Computed values

formula; space group; system; functional; remark; result
trigonal NbWSe₂Te₂; No. 156; (0001) in-plane biaxial strain of +0.5%; rev-vdW-DF2; doubtful: the average over energy may be far from the value at the Fermi level itself, and can even change the other way; density of states within about 0.4 eV of the Fermi level 0.487 states/eV per atom
monoclinic CrTa₄ZrB₆; No. 10; -; WC; -; density of states within about 0.4 eV of the Fermi level 0.298 states/eV per atom
orthorhombic Ni₈Al₂P; No. 71; +1.2% [100] uniaxial strain; r2SCAN; -; "density of states within about 0.4 eV of the Fermi level 0.703 states/eV per atom; energy relative to the unstrained cell 1.350 meV/atom; uniaxial stress, positive in tension 3.359 GPa"
LiFe2B2; I4/mmm; -; LDA; -; "density of states within about 0.4 eV of the Fermi level 0.567 states/eV per atom; highest zone-centre vibration of the computed cell 780.1 cm⁻¹; largest spin moment on one atom 1.406 μB; magnetocrystalline anisotropy (positive for an easy axis) 0.085 meV/atom; magnetocrystalline anisotropy per volume (positive for an easy axis) 1.504 MJ/m³; orbital moment of the most magnetic element 0.046 μB"